{"compound": "BaLa2O2", "space_group": "I4/mmm", "method": "vdW-DF3-opt1", "density of states within about 0.2 eV of the Fermi level [states/eV per atom]": 1.016}
{"compound": "Ag5BiTe6", "space_group": "C2/m, monoclinic", "system": "(010) surface plane, 6.2 Å film", "method": "HSE06", "density of states within about 0.2 eV of the Fermi level [states/eV per atom]": 0.539}
{"compound": "MgLaPd4In2", "space_group": "R-3m, rhombohedral", "method": "r²SCAN", "density of states within about 0.2 eV of the Fermi level [states/eV per atom]": 0.436}
{"compound": "MoIr5Al4", "space_group": "P4/mmm, tetragonal", "system": "(101) surface plane, 8.6 Å film", "method": "r²SCAN", "density of states within about 0.2 eV of the Fermi level [states/eV per atom]": 0.433}
{"compound": "Nb6WPt", "space_group": "I4/mmm", "method": "WC", "density of states within about 0.2 eV of the Fermi level [states/eV per atom]": 0.768}
{"compound": "In3Te", "space_group": "Pnma, orthorhombic", "system": "(001) surface plane, 6.5 Å film", "method": "PBEsol", "density of states within about 0.2 eV of the Fermi level [states/eV per atom]": 0.422}
{"compound": "orthorhombic SrNbO3", "system": "(100) surface plane, 8.5 Å film", "method": "HISS", "density of states within about 0.2 eV of the Fermi level [states/eV per atom]": 0.219}
{"compound": "GeP", "space_group": "R3m", "method": "rVV10", "density of states within about 0.2 eV of the Fermi level [states/eV per atom]": 0.072}